Computed values

[PBE] Sc2GaN3 (space group Immm, #71), Ga_Sc[0] center, 30 atoms per supercell, pure elements as reference: formation energy E_f = 3.8 eV
[PBE] C14 HfAl2, (10-10) surface, t_film = 4.5 Å: electronic density of states near the Fermi level (within about 0.2 eV) = 0.803 states/eV per atom